DFT results

Ir2I5Br (Cm) / rev-vdW-DF2 (remark: doubtful) / reciprocal of the direction-averaged inverse hole effective mass 1.767 m₀
monoclinic InGa₅Al₂As₈ (C2) / r²SCAN / reciprocal of the direction-averaged inverse hole effective mass 0.156 m₀ / mixing enthalpy with respect to I4̄2m In₃AlAs₄ and I4̄2m Ga₃AlAs₄ 7.905 meV atom⁻¹
ZnGa2S2Se2 (P1) / HSE / reciprocal of the direction-averaged inverse hole effective mass 0.443 m₀
orthorhombic YSc₂InN₄ (Imma) / GGA-PBEsol / reciprocal of the direction-averaged inverse hole effective mass 0.389 m₀ / VRH shear modulus G 125.5 GPa / Hill Young's modulus E_H 308.8 GPa / Poisson's ratio (Voigt–Reuss–Hill average) 0.230 / polycrystalline longitudinal sound velocity 7.797 km/s
InSbTe3 (Pnma), sheet, 1 layer / r²SCAN+rVV10+SOC / reciprocal of the direction-averaged inverse hole effective mass 0.373 m₀
orthorhombic SrScAgTe₂Se (Cmc2₁) / r²SCAN+rVV10 / reciprocal of the direction-averaged inverse hole effective mass 0.351 m₀
monoclinic TeSe₂ (C2/m), free-standing 2D crystal, 3 ML / HSE06+D3 (remark: doubtful) / reciprocal of the direction-averaged inverse hole effective mass 0.282 m₀
rhombohedral CsClF₆ (R3̄m) / PBEsol+D3 (remark: doubtful) / reciprocal of the direction-averaged inverse hole effective mass 6.438 m₀